compound; symmetry; method; result
RhCrAsO6; P-31c; r2SCAN+U; "shear modulus 127 GPa; Young's modulus 322 GPa; Poisson ratio 0.27; density 6.24 g/cm³; hydrostatic bulk modulus 229 GPa; universal anisotropy index 0.34"
SnRh9Hf2; P4/mmm; r²SCAN; "mean Bader basin volume (Hf) 11.6 Å³; mean Bader basin volume (Rh) 15.9 Å³; mean Bader basin volume (Sn) 14.2 Å³"